Task: estimate the r²SCAN + spin-orbit coupling result for Mg2CoGa3 (space group P63/mmc).
Answer: MAE density 0.33 MJ/m³ and magnetic anisotropy energy (MAE) 0.19 meV per magnetic atom

Task: estimate the DFT (r2SCAN) result for Zr3Ir5 (space group Cmmm, no. 65).
Answer: volume-normalised absorption cross-section of a small spherical particle in water over 400–700 nm 9.5 μm²/μm³ and volume-normalised absorption cross-section of a small spherical particle in water over 700–1350 nm 4.1 μm²/μm³

Task: estimate the DFT (r2SCAN) result for Ba2CuAu3Sn4 (space group P-4m2, no. 115).
Answer: reflection dip wavelength λ_dip 470 nm and reflectivity at the dip wavelength 46 %

Task: estimate the DFT (r2SCAN) result for Ba2Au3Zn4Ge (space group P-4m2, no. 115).
Answer: DOS(EF) (with SOC) 0.42 per eV per atom

Task: estimate the r²SCAN+rVV10 result for TlCa2AcTe4 (space group P2/m, no. 10).
Answer: electron effective mass for density of states calculations 0.76 m_e, effective density of states in the conduction band at 300 K 1.7e+19 cm^-3, energy difference between the first and second conduction bands 1.67 eV, hole effective mass mh* 0.69 m_e, valence-band density-of-states effective mass 1.4 m_e and NV (300 K) 3.9e+19 cm^-3

Task: estimate the r²SCAN+U result for MgV3O8 (space group C2/c, no. 15).
Answer: hole effective mass along the a axis 3.3 m_e and hole effective mass along b 3.8 m_e

Q: What does DFT (r2SCAN) give for LaAs3O9 (space group Cmcm, no. 63)?
A: The ΔE_hull is 89 meV/atom, the crystal binding energy relative to isolated atoms is 4.70 eV/atom and the D_calc is 5.85 g/cm³.

Task: estimate the DFT (r2SCAN) result for BaCa2LaPd (space group P4/mmm, no. 123).
Answer: ωp 2.32 eV, root mean square (RMS) electron velocity on the Fermi surface 3.33 ×10⁵ m/s, resistivity–mean free path product (ρλ) 32.4 ×10⁻¹⁶ Ω m², minimum unscreened plasma frequency 2.06 eV, ωp,max 2.76 eV and electrical resistivity times electron mean free path (ρ·λ) for transport along the best axis 23.5 ×10⁻¹⁶ Ω m²

Task: estimate the r²SCAN+rVV10 result for NaRuOBr4 (space group C2/m).
Answer: mean atomic volume 24 Å3/atom

Task: estimate the DFT (r2SCAN) result for La8RhIrPt2 (space group P2/m, no. 10).
Answer: electric field gradient Vzz at Rh 11.0 ×10²¹ V/m² and (Vxx − Vyy)/Vzz at the Rh site 0.78

Q: What does r²SCAN+rVV10 give for C11H14ClNOS (space group P21)?
A: The calculated VBM–CBM gap is 2.7 eV.

Q: What does DFT (r2SCAN) give for ZrCu2Zn9 (space group I41/amd, no. 141)?
A: The mean atomic volume is 14 Å3/atom.

Task: estimate the r²SCAN+rVV10 result for Rb3NaMg2Br8 (space group P-3m1, no. 164).
Answer: me* in the ab plane 0.37 m_e and me*[001] 0.35 m_e

Task: estimate the r²SCAN+rVV10 result for Pt3IrTe8 (space group C2/m, no. 12).
Answer: Pt 5d orbital occupancy per atom 8.8, occupied Pt 5d band centre relative to EF -4.23 eV, Ir 5d orbital occupancy per atom 8.0, occupied Ir 5d band centre relative to EF -3.06 eV, Te 5s orbital occupancy per atom 1.9 and occupied Te 5s band centre relative to EF -11.92 eV

Task: estimate the DFT (r2SCAN) result for Hf5Ga3B (space group P63/mcm, no. 193).
Answer: interband ε2 at 3 eV 11 and interband ε2 at 5 eV 9.8

Task: estimate the DFT (r2SCAN) result for Fe4Ni3Si (space group Immm, no. 71).
Answer: reflectance at a wavelength of 450 nm 56 %, reflectance at a wavelength of 550 nm 58 %, reflectance at a wavelength of 633 nm 60 % and reflectance at a wavelength of 650 nm 60 %

Q: What does r²SCAN+U give for ErCrO4 (space group I41/a, no. 88)?
A: The nearest-neighbour Cr–O distance is 1.71 Å and the nearest-neighbour Er–O distance is 2.30 Å.

Q: What does r²SCAN+rVV10 give for C16H21ClNRu (space group P-1)?
A: The C 2p orbital occupancy per atom is 2.8, the occupied C 2p band center relative to the valence band maximum is -5.94 eV, the Cl 3p orbital occupancy per atom is 5.6 and the occupied Cl 3p band center relative to the valence band maximum is -2.73 eV.

Q: What does DFT (r2SCAN) give for Mg8Rh2Au (space group C2/m, no. 12)?
A: The interband ε2 at 3 eV is 9.6 and the interband ε2 at 5 eV is 4.0.

Q: What does r²SCAN+U give for BaFeO2Br (space group C2/m, no. 12)?
A: The electron effective mass is 30.00 m_e.

Q: What does r²SCAN+U give for Rb2TlV2F7 (space group I4/mmm, no. 139)?
A: The absolute value of the spin moment μS at the V site (SOC included) is 2.26 Bohr magnetons.

Q: What does r²SCAN+U give for CuHgPtO4 (space group Imma)?
A: The ⟨q_Bader⟩(Cu) is 1.20 e, the ⟨q_Bader⟩(Hg) is 1.02 e, the ⟨q_Bader⟩(Pt) is 1.62 e and the ⟨q_Bader⟩(O) is -0.96 e.

Q: What does DFT (r2SCAN) give for HfIr2Cu (space group P4/mmm, no. 123)?
A: The volume-normalised absorption cross-section of a small spherical particle in water over 400–700 nm is 9.4 μm²/μm³ and the volume-normalised absorption cross-section of a small spherical particle in water over 700–1350 nm is 4.0 μm²/μm³.

Task: estimate the DFT (r2SCAN) result for ordered Pd7Ga0.5Al0.5 (space group P4/mmm, no. 123).
Answer: nearest-neighbour Pd–Al distance 2.69 Å, nearest-neighbour Pd–Ga distance 2.70 Å and closest Pd–Pd contact distance 2.70 Å